1. RbScI₄ in C2/c: r²SCAN+rVV10 nearest neighbours (Sc–I) 2.81 Å, nearest neighbours (Rb–I) 3.55 Å
2. Cs₂B₆H₆ in Fm3̄m: r²SCAN field gradient Vzz (Cs) 0.00 ×10²¹ V/m², field gradient Vzz (B) -0.45 ×10²¹ V/m², field gradient's asymmetry (B) 0.00, quadrupole coupling size (B) 0.439 MHz, highest NQR line (B) 0.220 MHz, field gradient Vzz (H) 1.94 ×10²¹ V/m²